First-principles data

We ran r2SCAN+U on BaCr4Sb2O12 (I4/m) and found that its electron DOS effective mass is 5.7 m0, its 300 K effective density of conduction-band states N_C is 3.4e+20 per cm³, its energy separation to the next conduction band of the same spin is 0.00 eV, its m_h is 11 m0, its hole density-of-states effective mass is 12 m0 and its effective density of states in the valence band at 300 K is 1.1e+21 per cm³.
When HfAuAl (P-62m) is calculated with r2SCAN, the Drude plasma energy ħΩ_p is 1.26 eV, the √⟨v_F²⟩ is 2.04 ×10⁵ m/s, the ρ_0λ product is 72.4 ×10⁻¹⁶ Ω m², the minimum plasma frequency is 1.14 eV, the ω_p,max is 1.47 eV and the ρ × λ (best axis) is 60.5 ×10⁻¹⁶ Ω m².
We ran r2SCAN on NaDyP2S6 (P-1) and found that its E(VB) − E(VB−1) is 0.07 eV.
We ran r2SCAN on Sr3AtO7 (Cm) and found that its energy above hull (E_hull) is 110 meV atom⁻¹, its calculated density is 5.42 g/cc and its heat of formation with spin-orbit effects included is -1.746 eV atom⁻¹.
When GdMo16O44 (P1) is calculated with r2SCAN+U, the magnetization M is 0.13 μB/atom.
When LaRuGa3 (Pm-3m) is calculated with r2SCAN, the NN Ga–Ga separation is 2.65 Å, the distance between the nearest ruthenium and gallium atoms is 2.72 Å and the distance between the nearest lanthanum and gallium atoms is 3.08 Å.
We ran r2SCAN+U on Fe2O(BO3) (Pmc2_1) and found that its E_form is -2.00 eV atom⁻¹.
When Ca3Co2O6 (C2/c) is calculated with r2SCAN+U, the C11 is 248 GPa, the C12 is 76.6 GPa, the C13 is 122 GPa, the C22 is 234 GPa, the C23 is 101 GPa and the C33 is 214 GPa.
We ran r2SCAN on Hf2PbC (P63/mmc) and found that its average net Bader charge per Hf atom is 1.63 e, its average net Bader charge per Pb atom is -0.94 e and its average net Bader charge per C atom is -2.33 e.
When Ca2NiZn (P2_1/m) is calculated with r2SCAN, the occupation n_3d per Ni atom is 9.2, the occupied Ni 3d band centre relative to E_F is -1.48 eV, the occupation n_3d per Zn atom is 10 and the occupied Zn 3d band centre relative to E_F is -7.41 eV.
When CsPbAsCl6 (P312) is calculated with r2SCAN+rVV10, the effective hole mass parallel to the ab plane is 14 m0 and the c-axis hole effective mass is 7.2 m0.
We ran r2SCAN on Ba2Sb2O5 (P2_1/c) and found that its c-axis hole effective mass is 1.3 m0, its m*_h,b is 1.3 m0 and its m_h* normal to the bc plane is 19 m0.
When TiCuGaSi (P4/nmm) is calculated with r2SCAN, the CIE L* is 75, the a* is 0.00, the CIE 1976 b* coordinate is -3 and the C* (CIELAB color) is 3.
When MgAuGa (F-43m) is calculated with r2SCAN, the Drude plasma energy ħΩ_p is 7.73 eV, the √⟨v_F²⟩ is 11.0 ×10⁵ m/s and the ρ_0λ product is 9.32 ×10⁻¹⁶ Ω m².
We ran HSE06 on Ni2SnTe2 (P6_3/mmc) and found that its calculated band gap is 0.00 eV.
We ran r2SCAN on Nb2Cr4Si5 (Ibam) and found that its magnetization M is 0.00 μB/atom.